Computed values

amorphous InGaZnO4 quenched at 270 K/ps, Ga atom (bonded to 4 O; 2.56 Å from the defect) at an O vacancy holding one H (charge +1; as H on metal; the missing O was bonded to 2 In and 2 Ga; nearest metals Ga at 1.9 Å, In at 2.2 Å, Ga at 2.6 Å, In at 2.8 Å and In at 3.5 Å) | r2SCAN meta-GGA (remark: not checked against measurements; a learned potential made the glass; without the cell's charged background, about 0.2 eV higher per unit of positive charge; with the core hole its sign may differ) | ΔE_B(Ga 1s, initial state) with respect to the pristine-film Ga average: 0.07 eV | Ga 1s binding energy shift in the initial-state approximation, relative to the same atom without the defect: 0.20 eV
In-Ga-O in the amorphous phase (In:Ga at. ratio 1:1), Ga atom (bonded to 4 O; 3.90 Å from the defect) at an O vacancy holding two H (charge 0; as two H on metals; the missing O was bonded to 2 In and 1 Ga; nearest metals Ga at 1.9 Å, In at 2.1 Å, In at 2.2 Å, Ga at 3.6 Å and In at 3.7 Å) | r2SCAN meta-GGA (remark: not checked against measurements; a learned potential made the glass; with the core hole its sign may differ) | ΔE_B(Ga 1s, initial state) with respect to the pristine-film Ga average: 0.29 eV | Ga 1s binding energy shift in the initial-state approximation, relative to the same atom without the defect: -0.01 eV
Ga-Zn-O in the amorphous phase (Ga:Zn at. ratio 1:2), Ga atom (bonded to 4 O; 2.43 Å from the defect) at interstitial H (charge +1; as a hydroxyl; nearest metals Zn at 2.3 Å, Ga at 2.4 Å, Ga at 2.8 Å, Zn at 3.0 Å and Zn at 3.1 Å) | r2SCAN meta-GGA (remark: not checked against measurements; a learned potential made the glass; includes a lasting rearrangement of the glass; without the cell's charged background, about 0.2 eV higher per unit of positive charge; with the core hole its sign may differ) | ΔE_B(Ga 1s, initial state) with respect to the pristine-film Ga average: -0.30 eV | Ga 1s binding energy shift in the initial-state approximation, relative to the same atom without the defect: 0.33 eV
amorphous In-Ga-Zn oxide (In:Ga:Zn = 4:2:3), Ga atom (neighbours O at 1.87, 1.89, 1.93 and 1.94 Å; H at 1.81 Å; nearest metal In at 3.02 Å; 1.81 Å from the defect) at interstitial H (charge -1; as H on metal; nearest metals Ga at 1.8 Å, In at 1.8 Å, Zn at 2.5 Å, In at 2.8 Å and Ga at 2.8 Å) | r2SCAN meta-GGA (remark: not checked against measurements; a learned potential made the glass; usually not the lowest form at this charge; without the cell's charged background, about 0.2 eV higher per unit of positive charge; with the core hole its sign may differ) | ΔE_B(Ga 1s, initial state) with respect to the pristine-film Ga average: 0.22 eV | Ga 1s binding energy shift in the initial-state approximation, relative to the same atom without the defect: -0.13 eV
amorphous In-Ga-Zn-O (In:Ga:Zn = 1:1:2), Ga atom (bonded to 4 O; 3.59 Å from the defect) at an O vacancy (charge 0; the missing O was bonded to 1 In, 1 Ga and 1 Zn; nearest metals Ga at 1.4 Å, In at 1.8 Å, Zn at 2.4 Å, Zn at 3.2 Å and Zn at 3.3 Å) | r2SCAN meta-GGA (remark: not checked against measurements; a learned potential made the glass; with the core hole its sign may differ) | ΔE_B(Ga 1s, initial state) with respect to the pristine-film Ga average: -0.33 eV | Ga 1s binding energy shift in the initial-state approximation, relative to the same atom without the defect: -0.04 eV
Ga-Zn-O in the amorphous phase (Ga:Zn at. ratio 5:1), Ga atom (neighbours O at 1.85, 1.85 and 1.91 Å; H at 1.55 Å; nearest metal Ga at 2.73 Å; 1.55 Å from the defect) at interstitial H (charge -1; as H on metal; nearest metals Ga at 1.5 Å, Ga at 2.0 Å, Ga at 3.2 Å, Zn at 3.3 Å and Ga at 3.6 Å) | r2SCAN meta-GGA (remark: not checked against measurements; a learned potential made the glass; usually not the lowest form at this charge; includes a lasting rearrangement of the glass; without the cell's charged background, about 0.2 eV higher per unit of positive charge; with the core hole its sign may differ) | ΔE_B(Ga 1s, initial state) with respect to the pristine-film Ga average: 0.12 eV | Ga 1s binding energy shift in the initial-state approximation, relative to the same atom without the defect: -0.16 eV
amorphous Ga2O3, Ga atom (bonded to 4 O; 3.21 Å from the defect) at an O vacancy holding one H (charge -1; as H on metal; the missing O was bonded to 3 Ga; nearest metals Ga at 1.6 Å, Ga at 1.9 Å, Ga at 2.4 Å, Ga at 3.2 Å and Ga at 3.5 Å) | r2SCAN meta-GGA (remark: not checked against measurements; a learned potential made the glass; metals trap two of the electrons, and in HSE06 such forms are almost never as stable as charge +1; without the cell's charged background, about 0.2 eV higher per unit of positive charge; with the core hole its sign may differ) | ΔE_B(Ga 1s, initial state) with respect to the pristine-film Ga average: -0.05 eV | Ga 1s binding energy shift in the initial-state approximation, relative to the same atom without the defect: 0.06 eV
amorphous In-Ga-Zn-O (In:Ga:Zn = 2:1:1), Ga atom (bonded to 4 O; 3.61 Å from the defect) at interstitial H (charge -1; as H on metal; nearest metals In at 1.8 Å, In at 1.9 Å, Ga at 2.8 Å, In at 3.4 Å and Ga at 3.5 Å) | r2SCAN meta-GGA (remark: not checked against measurements; a learned potential made the glass; usually not the lowest form at this charge; without the cell's charged background, about 0.2 eV higher per unit of positive charge; with the core hole its sign may differ) | ΔE_B(Ga 1s, initial state) with respect to the pristine-film Ga average: 0.04 eV | Ga 1s binding energy shift in the initial-state approximation, relative to the same atom without the defect: -0.10 eV